Computed values

Compound & Space group & Functional & Result \\
\hline
Ga2Al3As2Sb2P & Cm & DFT-PBE & mean bond length at the Sb site for 4-fold coordination 2.659 Å; mean bond length at the P site for 4-fold coordination 2.432 Å \\
Ga5AlSb3P3 & Cm, no. 8 & DFT-PBE & mean bond length at the Sb site for 4-fold coordination 2.644 Å; mean bond length at the P site for 4-fold coordination 2.434 Å \\
Ga5N2Sb3 & C2 & DFT-PBEsol & mean bond length at the Sb site for 4-fold coordination 2.635 Å \\
Ga2Al3As2SbP2 & Cm, no. 8 & DFT-PBE & mean bond length at the Sb site for 4-fold coordination 2.638 Å; mean bond length at the P site for 4-fold coordination 2.413 Å \\
Au2In2SnSb & Amm2 & DFT-r2SCAN & mean bond length at the Sb site for 4-fold coordination 2.924 Å \\
Ga2AlSb2As & Cm, no. 8 & DFT-PBEsol & mean bond length at the Sb site for 4-fold coordination 2.631 Å; mean bond length at the As site for 4-fold coordination 2.508 Å \\
In2Al8P5Sb5 & Cm, no. 8 & DFT-r2SCAN & mean bond length at the Sb site for 4-fold coordination 2.667 Å \\
InGa2AlSb4 & Cm, no. 8 & DFT-r2SCAN & mean bond length at the Sb site for 4-fold coordination 2.708 Å \\
Al6As4BiSb & C222, no. 21 & DFT-PBEsol & mean bond length at the Sb site for 4-fold coordination 2.624 Å \\
In4GaSb3As2 & Cm & DFT-PBEsol & mean bond length at the Sb site for 4-fold coordination 2.763 Å; mean bond length at the As site for 4-fold coordination 2.630 Å \\
In4GaSb3P2 & Imm2, no. 44 & DFT-PBEsol & mean bond length at the Sb site for 4-fold coordination 2.777 Å \\
Al12As9Sb2P & Pm & DFT-PBE & mean bond length at the Sb site for 4-fold coordination 2.634 Å; mean bond length at the P site for 4-fold coordination 2.424 Å \\
Ga5Sb2P2As & P1, no. 1 & DFT-PBE & mean bond length at the Sb site for 4-fold coordination 2.657 Å \\
Ga5SbP3As & P1, no. 1 & DFT-PBE & mean bond length at the Sb site for 4-fold coordination 2.635 Å \\
B12P6As3BiSb2 & Pm, no. 6 & DFT-r2SCAN & mean bond length at the Sb site for 4-fold coordination 2.214 Å; mean bond length at the Bi site for 4-fold coordination 2.272 Å \\
In2Ga6P6SbAs & P1, no. 1 & DFT-r2SCAN & mean bond length at the Sb site for 4-fold coordination 2.593 Å \\